- electron-impact ion-pair formation from gas-phase ClO2F giving ClO2⁺ and F⁻: ωB97M-V//ωB97X-D3(BJ) (remark: not checked against measurements) thermochemical threshold at 0 K 9.33 eV
- an adlayer of CHC on Si-terminated NbSi2(10-12), 1.53 nm² cell: rev-vdW-DF2 (remark: not checked against measurements; the surface itself rearranges; at best metastable in rev-vdW-DF2) average formation energy per adsorbate at a coverage of 12.4 nm⁻², relative to gas-phase CH4 and H2 3.45 eV
- AlN(10-10) with 1 ML of NH2 on Al and 1 ML of H on N (1 ML = one per top-layer atom of that element), Cl atom (in ClMoO2; bonded to Mo) of the adsorbed product of the step N-H* + MoO2Cl2 → N-MoO2Cl* + HCl, coverage 1.08 per nm²: HSE06 ΔSCF on r²SCAN+rVV10 geometries (remark: its lab check passed, but had no case like this; the product may have lower forms) Cl 2p3/2 BE (vs. E_vac of the adsorbate-free surface, one-point calibration to experiment) 202.60 eV
- H atom transfer from adsorbed CHOH to the Si-terminated (112) surface of tetragonal WSi2, leaving COH*: optB88-vdW//rev-vdW-DF2 (remark: the same calculation in rev-vdW-DF2 missed its lab check; the surface itself rearranges) transition-state energy relative to the adsorbed reactant 1.13 eV
- monoclinic Al7BN8 [#8], substitutional Ga impurity at the B site, an ordered alloy, with the pure elements as reservoirs: rev-vdW-DF2 with HSE06 band edges (remark: not converged with the cell's size; not checked against measurements) defect formation energy at mid-gap -0.49 eV, favored charge state for the Fermi level at the gap center 0.00 e
- AlClI on the mixed aluminum/iridium-terminated IrAl (110) surface: optB88-vdW//rev-vdW-DF2 (remark: the same calculation in rev-vdW-DF2 missed its lab check; some starts fell apart, so it may be short-lived) E_form using solid Al and HCl, HI and H2 gases as references -4.38 eV
- adsorbate-free Ir(111), reaction OH* → O* + H* (ligand's decomposition on a metal; following H2O → OH* + H), 1.02 nm² cell: r²SCAN+rVV10 ΔZPE‡ -0.18 eV, change in the calculated reaction energy on including ZPE -0.10 eV
- second intermediate in the aqueous cleavage of the Si-O bond of SiF-O at a corner of the cage Si4O6, whose other corners bear H (a cluster model of SiO2) by water, 3 further explicit waters, in pure water, associative path; at this point: adduct: ωB97M-V/SMD//B3LYP-D4 Wiberg bond order between the central Si and the leaving O 0.54, IAO charge on the central Si atom 1.90 e, IAO charge q(O) of the leaving atom -1.04 e